DFT results

## NaPd<sub>3</sub>H<sub>2</sub> (Cmmm, No. 65)
r²SCAN results
lowest optical vibration at Γ: -52 cm⁻¹
highest vibration at Γ, without the longitudinal shift: 918 cm⁻¹

## WO3 (R3c)
r²SCAN+rVV10 results
lowest optical vibration at Γ: 86 cm⁻¹
highest vibration at Γ, with the longitudinal shift: 1064 cm⁻¹
mean frequency of the polar vibrations: 118 cm⁻¹

## Li<sub>4</sub>BaCd (Cmcm, No. 63)
r²SCAN results
lowest optical vibration at Γ: 34 cm⁻¹
highest vibration at Γ, without the longitudinal shift: 326 cm⁻¹
frequency of Ba in step with its own copies: 58 cm⁻¹

## TlBSe<sub>3</sub> (Cc, No. 9)
r²SCAN+rVV10 results
lowest optical vibration at Γ: 29 cm⁻¹
highest vibration at Γ, with the longitudinal shift: 663 cm⁻¹

## BaCd<sub>2</sub>P<sub>2</sub> (P-3m1, No. 164)
r²SCAN+rVV10 results
lowest optical vibration at Γ: 70 cm⁻¹
highest vibration at Γ, with the longitudinal shift: 284 cm⁻¹
mean frequency of the polar vibrations: 177 cm⁻¹

## Y<sub>2</sub>ScMg<sub>2</sub>Ga (P4/mmm, No. 123)
GGA-PBEsol results
lowest optical vibration at Γ: 92 cm⁻¹
highest vibration at Γ, without the longitudinal shift: 250 cm⁻¹
frequency of Sc in step with its own copies: 158 cm⁻¹

## Li₂AuAlAs₂ (lithium gold aluminum arsenide) (Ibam)
r²SCAN+rVV10 results
lowest optical vibration at Γ: 21 cm⁻¹
highest vibration at Γ, with the longitudinal shift: 369 cm⁻¹

## NaBe<sub>4</sub>P<sub>3</sub> (R-3m, No. 166)
r²SCAN+rVV10 results
lowest optical vibration at Γ: 117 cm⁻¹
highest vibration at Γ, with the longitudinal shift: 688 cm⁻¹